| Formula | System | Method | Root-mean-square radius of the extra electron's orbital in the fragmented anion [Å] |
|---|---|---|---|
| gaseous GaMe2(OH2) | name: aquadimethylgallium | ωB97M-V//ωB97X-D3(BJ) | 2.2 |